Calculated properties

When Li(110) [Im-3m] on a Pd2Ge(10-11) [P-62m] substrate, coincidence cell 4 is calculated with r2SCAN+rVV10, the work of separation (WoS) is 2.26 J m-2, the minimum atom–atom distance between film and substrate is 2.38 Å and the CPD is -1.26 eV.
We ran r2SCAN+rVV10 on ScNiBi(110) [F-43m] on a Sr3P2O8(01-12) [R-3m] substrate and found that its work of separation (WoS) is 0.811 J m-2, its minimum atom–atom distance between film and substrate is 2.07 Å and its interfacial dipole shift is 1.19 eV.
When P42/mnm MoO2(100) on Fm-3m PtIn2(110) is calculated with r2SCAN+rVV10, the work of separation (WoS) is 0.815 J m-2, the minimum atom–atom distance between film and substrate is 2.17 Å and the CPD is 1.86 eV.
When LaBi(100) [Fm-3m] on a NbPd3(101) [I4/mmm] substrate is calculated with r2SCAN+rVV10, the work of separation (WoS) is 2.23 J m-2, the minimum atom–atom distance between film and substrate is 2.71 Å and the CPD is -0.739 eV.
We ran r2SCAN+rVV10 on YTaO4(010) [P2/c] on a Sb2Te3(0001) [R-3m] substrate and found that its work of separation (WoS) is 0.339 J m-2, its minimum atom–atom distance between film and substrate is 3.18 Å and its interfacial dipole shift is 0.262 eV.
When BaTiO3(100) [Amm2] on a BaCu2S2(100) [Pnma] substrate is calculated with r2SCAN+rVV10, the work of separation (WoS) is 1.19 J m-2 and the minimum atom–atom distance between film and substrate is 2.40 Å.
When R-3c Al2O3(0001) on Imm2 SrSi6N8(010) is calculated with r2SCAN+rVV10, the work of separation (WoS) is 2.32 J m-2, the minimum atom–atom distance between film and substrate is 1.60 Å and the interfacial dipole shift is -0.857 eV.
We ran r2SCAN+rVV10 on Pt(110) [Fm-3m] on a Cu3TaTe4(110) [P-43m] substrate (remark: this method failed a lab check: work of separation) and found that its work of separation (WoS) is 2.57 J m-2.
We ran r2SCAN+rVV10 on HfB2(10-11) [P6/mmm] on a ScAuSn(110) [F-43m] substrate (remark: this method failed a lab check: work of separation) and found that its work of separation (WoS) is 2.79 J m-2.
When LaScO3(001) [Pnma] on a BaSnO3(110) [Pm-3m] substrate is calculated with r2SCAN+rVV10, the work of separation (WoS) is 3.23 J m-2, the minimum atom–atom distance between film and substrate is 2.03 Å and the interfacial dipole shift is -0.183 eV.
When Fm-3m Pb(111) on R-3m Bi4Se3(0001) is calculated with r2SCAN+rVV10, the work of separation (WoS) is 0.552 J m-2, the minimum atom–atom distance between film and substrate is 3.32 Å and the CPD is -0.733 eV.
We ran r2SCAN+rVV10 on P42/mnm MgF2(110) on P-4m2 CdZnTe2(100) [zincblende (110)] and found that its work of separation (WoS) is 0.598 J m-2, its minimum atom–atom distance between film and substrate is 2.38 Å and its interfacial dipole shift is 0.372 eV.
When TiN(100) [Fm-3m] on a XeF2(101) [I4/mmm] substrate is calculated with r2SCAN+rVV10 (remark: this method failed a lab check: work of separation), the work of separation (WoS) is 3.67 J m-2.
We ran r2SCAN+rVV10 on ScS(100) [Fm-3m] on a PtS2(0001) [P-3m1] substrate (remark: this method failed a lab check: work of separation) and found that its work of separation (WoS) is 1.00 J m-2.
When Re(0001) [P63/mmc] on a LaCu2(0001) [P6/mmm] substrate is calculated with r2SCAN+rVV10, the work of separation (WoS) is 3.58 J m-2, the minimum atom–atom distance between film and substrate is 2.48 Å and the CPD is 0.624 eV.
We ran r2SCAN+rVV10 on P63/mmc Zr3Al3C5(0001) on Pnma SrZnO2(100), fit 2 (remark: this method failed a lab check: work of separation) and found that its work of separation (WoS) is 1.63 J m-2.
When La2O3(0001) [P-3m1] on a Cu2MgSiS4(110) [Pmn21] substrate is calculated with r2SCAN+rVV10, the work of separation (WoS) is 0.704 J m-2, the minimum atom–atom distance between film and substrate is 1.90 Å and the interfacial dipole shift is -1.05 eV.
When P4/mbm YB4(110) on Pm-3m PrMg(100) is calculated with r2SCAN+rVV10, the work of separation (WoS) is 3.86 J m-2, the minimum atom–atom distance between film and substrate is 2.69 Å and the CPD is 2.03 eV.
When Pm-3m CoAl(110) on P4/mmm TiAl(101) is calculated with r2SCAN+rVV10, the work of separation (WoS) is 3.86 J m-2, the minimum atom–atom distance between film and substrate is 2.34 Å and the CPD is 0.589 eV.
We ran r2SCAN+rVV10 on HoAs(100) [Fm-3m] on a Ba2ZnAs2(110) [Ibam] substrate (remark: this method failed a lab check: work of separation) and found that its work of separation (WoS) is 0.457 J m-2.
We ran r2SCAN+rVV10 on ThTe(111) [Pm-3m] on a Ru(0001) [P63/mmc] substrate and found that its work of separation (WoS) is 3.32 J m-2, its minimum atom–atom distance between film and substrate is 2.73 Å and its CPD is -2.30 eV.
When Ag(110) [Fm-3m] on a Nd2O2Te(103) [I4/mmm] substrate is calculated with r2SCAN+rVV10 (remark: this method failed a lab check: work of separation), the work of separation (WoS) is 1.03 J m-2.
When In(001) [I4/mmm] on an Ir3Si(001) [I4/mcm] substrate is calculated with r2SCAN+rVV10, the work of separation (WoS) is 3.42 J m-2, the minimum atom–atom distance between film and substrate is 2.72 Å and the CPD is -1.35 eV.
We ran r2SCAN+rVV10 on ZrSi2(021) [Cmcm] on a Li3P(0001) [P63/mmc] substrate (remark: this method failed a lab check: work of separation) and found that its work of separation (WoS) is 0.925 J m-2.
We ran r2SCAN+rVV10 on ZrO2(001) [P42/nmc] on a NaCl(100) [Fm-3m] substrate and found that its work of separation (WoS) is 0.247 J m-2, its minimum atom–atom distance between film and substrate is 2.64 Å and its interfacial dipole shift is 0.396 eV.
We ran r2SCAN+rVV10 on P-3m1 Ti2O(0001) on P63/mmc Ti(0001) and found that its work of separation (WoS) is 4.91 J m-2, its minimum atom–atom distance between film and substrate is 2.14 Å and its CPD is 0.680 eV.
We ran r2SCAN+rVV10 on CdSe(110) [F-43m] on a Dy2O3(110) [Ia-3] substrate and found that its work of separation (WoS) is 0.681 J m-2, its minimum atom–atom distance between film and substrate is 2.20 Å and its interfacial dipole shift is 1.42 eV.
We ran r2SCAN+rVV10 on Ta2N(0001) [P-31m] on a W(111) [Im-3m] substrate, coincidence cell 3 and found that its work of separation (WoS) is 5.08 J m-2, its minimum atom–atom distance between film and substrate is 2.53 Å and its CPD is 0.804 eV.
We ran r2SCAN+rVV10 on Y3TaO7(110) [C2221] on a Si(111) [Fd-3m] substrate and found that its work of separation (WoS) is 2.37 J m-2, its minimum atom–atom distance between film and substrate is 1.70 Å and its interfacial dipole shift is -2.15 eV.
We ran r2SCAN+rVV10 on Fm-3m Li2O(111) on R-3 ZnPdF6(01-12) and found that its work of separation (WoS) is 0.891 J m-2, its minimum atom–atom distance between film and substrate is 1.92 Å and its interfacial dipole shift is -3.84 eV.
When AgMg(110)/LaScO3(100) is calculated with r2SCAN+rVV10 (remark: this method failed a lab check: a work of adhesion's change between two substrates), the interfacial cleavage energy is 1.18 J m-2, the work of adhesion (capped at twice the metal surface energy) is 1.18 J m-2 and the equilibrium contact angle is 85.2 °.
We ran r2SCAN+rVV10 on WSe2(0001) [P63/mmc] on an InP(111)A [F-43m] substrate, coincidence cell 3 and found that its work of separation (WoS) is 0.373 J m-2, its minimum atom–atom distance between film and substrate is 3.30 Å and its interfacial dipole shift is -0.266 eV.